Calculated properties

body-centered cubic Li, neutral Li self-interstitial (Li(i)), cell size N_atoms = 54 by DFT-LDA -> D(E) averaged from about 0.4 eV below to about 0.4 eV above E_F 0.482 states/eV per atom
TiW3Te6S2, 2D form by r2SCAN meta-GGA -> D(E) averaged from about 0.4 eV below to about 0.4 eV above E_F 0.412 states/eV per atom
TaMoS2Se2 (space group P3m1), neutral Se-on-S antisite (next to 3 Ta), 24-atom cell by PBE+D3(BJ) (remark: doubtful) -> D(E) averaged from about 0.4 eV below to about 0.4 eV above E_F 0.350 states/eV per atom
CaF2-type CoSi2, neutral Si vacancy (VSi), cell size N_atoms = 24 by DFT-LDA -> D(E) averaged from about 0.4 eV below to about 0.4 eV above E_F 0.453 states/eV per atom
NiAl3 (space group R-3m), Cd substituting for Al (3-fold site), 3.7% Cd by vdW-DF-cx -> D(E) averaged from about 0.4 eV below to about 0.4 eV above E_F 0.354 states/eV per atom
trigonal Ru2Rh3Co3 (space group P3m1, #156) by r2SCAN meta-GGA -> D(E) averaged from about 0.4 eV below to about 0.4 eV above E_F 0.998 states/eV per atom, spin polarization near the Fermi level -30.00 %, maximum local spin moment 2.091 μ_B
orthorhombic NbW2MoS8 (space group Pmm2, #25) by GFN1-xTB (tight binding) -> D(E) averaged from about 0.4 eV below to about 0.4 eV above E_F 0.298 states/eV per atom
tetragonal NaGe5 (space group P-421m, #113), substitutional In impurity at the Ge site (InGe) (7-fold site), 10% In substitution by r2SCAN meta-GGA (remark: doubtful) -> D(E) averaged from about 0.4 eV below to about 0.4 eV above E_F 0.204 states/eV per atom
trigonal NbSi2C3 (space group P3m1, #156), substitutional B impurity at the C site (BC) (next to 1 Nb and 3 Si), 1/12 substitution by PW91 -> D(E) averaged from about 0.4 eV below to about 0.4 eV above E_F 0.328 states/eV per atom
tetragonal NaFeAs (space group P4/nmm, #129), neutral Fe vacancy (VFe), cell size N_atoms = 24 by DFT-LDA -> D(E) averaged from about 0.4 eV below to about 0.4 eV above E_F 0.576 states/eV per atom, spin polarization near the Fermi level -2.56 %, total magnetic moment per cell 0.621 μ_B, maximum local spin moment 0.155 μ_B
monoclinic TiTaSi4 (space group C2, #5) by DFT (PBE) -> D(E) averaged from about 0.4 eV below to about 0.4 eV above E_F 0.417 states/eV per atom
rhombohedral Ba3Au2 (space group R-3, #148), neutral Ba vacancy (VBa) (4-fold site), cell size N_atoms = 30 by DFT (PBE) -> D(E) averaged from about 0.4 eV below to about 0.4 eV above E_F 0.744 states/eV per atom
tetragonal BaSrNb2O6 (space group P4/mmm, #123), neutral O vacancy (VO) (site 3 of 3), cell size N_atoms = 30 by DFT (PBE) -> D(E) averaged from about 0.4 eV below to about 0.4 eV above E_F 0.282 states/eV per atom
trigonal MoSi4C5 (space group P3m1, #156), neutral Mo vacancy (VMo), cell size N_atoms = 40 by LAK (remark: doubtful: the average over energy may be far from the value at the Fermi level itself, and can even change the other way) -> D(E) averaged from about 0.4 eV below to about 0.4 eV above E_F 0.156 states/eV per atom
rhombohedral TaVC2 (space group R-3m, #166), substitutional W impurity at the Ta site (W(Ta)), 1/7 substitution by DFT-LDA -> D(E) averaged from about 0.4 eV below to about 0.4 eV above E_F 0.431 states/eV per atom
trigonal Si2GeSn (space group P3m1, #156), neutral Sn-on-Ge antisite (SnGe), cell size N_atoms = 36 by DFT-LDA -> D(E) averaged from about 0.4 eV below to about 0.4 eV above E_F 0.067 states/eV per atom